Simulation summary

Task: estimate the r2SCAN+D4+SOC result for BiBa$_{4}$Te$_{2}$Br (space group I4/mmm, no. 139).
Answer: cell volume per atom 43.1 Å^3/atom

Task: estimate the GGA-PBEsol result for YLuNbAsO8 (space group I-4m2).
Answer: cell volume per atom 13.5 Å^3/atom

Task: estimate the GGA-PBEsol result for PtCdAg$_{2}$ intermetallic (space group P4mm, no. 99).
Answer: cell volume per atom 16.7 Å^3/atom

Task: estimate the r²SCAN result for Ga3BN4 (space group P63mc).
Answer: cell volume per atom 9.8 Å^3/atom